Computed values

We ran r²SCAN+D3(BJ) on trigonal SnZr2S2Se4 in P3m1 (uniaxially strained by +2.4% along [11-20], zero transverse strain) and found that its E_strained − E_unstrained is 5.251 meV per atom and its axial stress under uniaxial loading (tensile positive) is 2.754 GPa.

We ran LDA on monoclinic PdSrO3 in C2/m ((010) biaxial strain, ε = -1%) and found that its E_strained − E_unstrained is 1.988 meV per atom and its mean in-plane stress (negative in compression) is -2.590 GPa.

When cubic PtBe5 in F-43m ((001) biaxial strain, ε = -2.4%) is calculated with PBEsol, the E_strained − E_unstrained is 15.63 meV per atom and the mean in-plane stress (negative in compression) is -12.09 GPa.

When tetragonal Bi2LaO4Br in P4/mmm (uniaxially strained by +1.6% along [100], zero transverse strain) is calculated with WC, the E_strained − E_unstrained is 2.243 meV per atom and the axial stress under uniaxial loading (tensile positive) is 2.479 GPa.

When cubic PdSrF6 in Fm-3m ((001) biaxial strain, ε = +1%) is calculated with PET-MAD-S 1.6 (machine-learned potential), the E_strained − E_unstrained is 1.638 meV per atom and the mean in-plane stress (negative in compression) is 1.265 GPa.

We ran r2SCAN on tetragonal NbAlO4 in I41md (strained +1.5% in shear between [001] and [100]) and found that its E_strained − E_unstrained is 0.881 meV per atom and its shearing stress is 1.824 GPa.

We ran vdW-DF3-opt1 on trigonal AlGa2N3 in P3m1 (+3% uniaxial strain parallel to [0001]) and found that its E_strained − E_unstrained is 11.29 meV per atom and its axial stress under uniaxial loading (tensile positive) is 10.88 GPa.

We ran MACE-MPA-0 (machine-learned potential) on stannite SnHgCu2Te4 (strained +0.75% in shear between [110] and [001]) and found that its E_strained − E_unstrained is 0.119 meV per atom and its shearing stress is 0.161 GPa.

We ran PET-OMat-S (machine-learned potential) on rhombohedral SnMg4Se2Te3 in R3m ((0001) biaxial strain, ε = +2%) and found that its E_strained − E_unstrained is 5.559 meV per atom and its mean in-plane stress (negative in compression) is 1.699 GPa.

When tetragonal ordered Ge0.375Si0.625 in P-4m2 ((110)-plane biaxial strain: +3.6%, cell clamped out of plane) is calculated with Tersoff (force field), the E_strained − E_unstrained is 32.00 meV per atom and the mean in-plane stress (negative in compression) is 6.296 GPa.

We ran PBEsol on monoclinic BiKO2 in C2/c ((010) biaxial strain, ε = +2%) and found that its E_strained − E_unstrained is 4.463 meV per atom and its mean in-plane stress (negative in compression) is 1.879 GPa.

When trigonal B2NP in P3m1 ((11-20) biaxial strain, ε = +3%) is calculated with r2SCAN, the E_strained − E_unstrained is 26.06 meV per atom and the mean in-plane stress (negative in compression) is 14.73 GPa.